First-principles data

α-cristobalite SiO2(101) with 4.9 Si-H per nm², etch step (*O)3SiH + HF(g) → (*O)2SiHF + *OH (HF breaking the Si-O back bond), simulation cell of 1.63 nm² by r2SCAN+rVV10 => ΔZPE‡ (relative to the adsorbed state) -0.05 eV, ΔE_ZPE of the transition state vs. separated reactants 0.01 eV, ΔE_ZPE of adsorption into the pre-reaction state 0.07 eV, zero-point energy difference, product minus isolated reactants 0.10 eV
otherwise H-covered Si(110), reaction Cl* + H* → HCl(g) (recombinative desorption) at two bonded surface atoms (Si-Cl and Si-H), 1.25 nm² cell by r2SCAN+rVV10 => ΔE_ZPE of activation -0.06 eV, ZPE(separated products) − ZPE(initial state) -0.09 eV